Computed values

At the r2SCAN level, FeMnNb2RuSi (P21/m) shows a magnetization M of 0.00 μB per atom.
According to r2SCAN, S5V4 (C2/m) has a magnetization M of 0.00 μB per atom.
At the r²SCAN+rVV10 level, F3K3NbO3Tl (Amm2) shows a magnetization M of 0.00 μB per atom.
At the r²SCAN+rVV10 level, Y2RuTe2 (P-3m1) (remark: the magnetic order is undecided) shows a magnetization M of 0.00 μB per atom.
At the r²SCAN+rVV10 level, NOP (I212121) shows a magnetization M of 0.00 μB per atom.
According to r2SCAN, Ga2InSc2 (P4/mbm) has a magnetization M of 0.00 μB per atom.
According to r2SCAN, NiCo7Sn11Sb2Te11 (P-1) has a magnetization M of 0.00 μB per atom.
At the r2SCAN level, Zn3Zr (Fm-3m) shows a magnetization M of 0.00 μB per atom.
According to r2SCAN, O3Te (P63/mmc) has a magnetization M of 0.00 μB per atom.
At the r2SCAN level, B36V17Zr (P6/mmm) shows a magnetization M of 0.00 μB per atom.
According to r2SCAN, O6SbSr2V (Cmc21) has a magnetization M of 0.00 μB per atom.
According to r²SCAN+U+rVV10, F15Ti4 (P21) (remark: the magnetic order is undecided) has a magnetization M of 0.05 μB per atom.
At the r2SCAN level, HfKN5OSr2Ti2 (P4/nmm) shows a magnetization M of 0.00 μB per atom.
According to r²SCAN+rVV10, Bi2OSr3 (Cmcm) has a magnetization M of 0.00 μB per atom.
According to r2SCAN, NiSi3Ti3 (C2/m) has a magnetization M of 0.00 μB per atom.
According to r²SCAN+D3, Li2S4SnZr (P2/c) has a magnetization M of 0.00 μB per atom.
According to r2SCAN, AsSSc2 (P4/nmm) has a magnetization M of 0.00 μB per atom.
At the r²SCAN+rVV10 level, In2K2La5Te6 (P63mc) shows a magnetization M of 0.00 μB per atom.
According to r2SCAN, Mn3Co3Bi2 (P-6m2) has a magnetization M of 0.00 μB per atom.
At the vdW-DF3-opt2 level, AlGeTe (P-3m1) shows a magnetization M of 0.00 μB per atom.
At the r2SCAN level, BiReO4 (C2/c) shows a magnetization M of 0.00 μB per atom.
At the r2SCAN level, Ge3Ir8Os4Si5Ti8 (R3m) shows a magnetization M of 0.00 μB per atom.
At the r2SCAN level, CaK3Mn4O16SrY3 (Cm) shows a magnetization M of 0.21 μB per atom.
According to r2SCAN, O2STh2 (I4/mmm) has a magnetization M of 0.15 μB per atom.